Compound  Symmetry  Case  Functional  Remark  Result
Fe1 Mn1 O6 Y2  P-6m2  external pressure of 8 GPa  r2SCAN  not the ground state; doubtful  density of states within about 0.2 eV of the Fermi level 0.141 states/eV per atom; spin polarisation near the Fermi level 26.73 %
Mg1 O2 Zn1  Pmc2_1  -0.8% uniaxial strain parallel to [100]  PBEsol  without LO-TO splitting  highest zone-center phonon frequency 549 cm⁻¹